{"formula": "(100) tetragonal Fe1 Ni3 surface", "sg": "P4/nmm", "case": "3.7 Å film", "xc": "DFT-r2SCAN", "density of states within about 0.2 eV of the Fermi level [states/eV per atom]": 0.830, "spin polarisation near the Fermi level [%]": -65.02, "largest spin moment on one atom [μB]": 3.072}
{"formula": "MoRu2Ni", "case": "(100) film, about 8 Å thick ({11-20} on the underlying hexagonal axes), with Cu for the outermost Ni", "xc": "DFT-HSE06", "density of states within about 0.2 eV of the Fermi level [states/eV per atom]": 0.735}
{"formula": "(100) tetragonal Cu2 Ga2 Y1 surface", "sg": "P4/nmm", "case": "4.0 Å film", "xc": "DFT-PBEsol", "density of states within about 0.2 eV of the Fermi level [states/eV per atom]": 0.727}
{"formula": "Ir2Si", "sg": "Pnma", "case": "(100) surface, 13.1 Å film", "xc": "DFT-HSE06", "density of states within about 0.2 eV of the Fermi level [states/eV per atom]": 0.372}
{"formula": "rhombohedral Ag6 Al1", "sg": "R-3", "xc": "HISS", "density of states within about 0.2 eV of the Fermi level [states/eV per atom]": 0.249}
{"formula": "(10-10) rhombohedral Au1 Ni2 Pt1 Sc4 surface", "sg": "R-3m", "case": "6.6 Å film", "xc": "DFT-r2SCAN", "density of states within about 0.2 eV of the Fermi level [states/eV per atom]": 0.708}
{"formula": "orthorhombic Au3 Cu1", "sg": "Pmmn", "xc": "HSE12s", "density of states within about 0.2 eV of the Fermi level [states/eV per atom]": 0.232}
{"formula": "(100) orthorhombic Ag2 Al1 Ba1 Se4 surface", "sg": "I222", "case": "10.4 Å film", "xc": "DFT-r2SCAN", "remark": "doubtful: a label or description may not fit the structure that was computed", "density of states within about 0.2 eV of the Fermi level [states/eV per atom]": 0.419}
{"formula": "(001) orthorhombic La1 Pd1 Sn2 surface", "sg": "Cmcm", "case": "6.9 Å film", "xc": "r2SCAN+SOC", "density of states within about 0.2 eV of the Fermi level [states/eV per atom]": 0.820}
{"formula": "Ca3Mg4", "sg": "I4/mmm", "case": "(101) surface, 11.1 Å film", "xc": "DFT-r2SCAN", "remark": "doubtful", "density of states within about 0.2 eV of the Fermi level [states/eV per atom]": 0.679}
{"formula": "(110) tetragonal Ag4 La5 Y1 surface", "sg": "P4/mmm", "case": "10.6 Å film", "xc": "HISS", "density of states within about 0.2 eV of the Fermi level [states/eV per atom]": 0.888}
{"formula": "(010) orthorhombic Ti1 Zn6 Zr5 surface", "sg": "Cmmm", "case": "13.8 Å film", "xc": "HSE12", "density of states within about 0.2 eV of the Fermi level [states/eV per atom]": 0.303}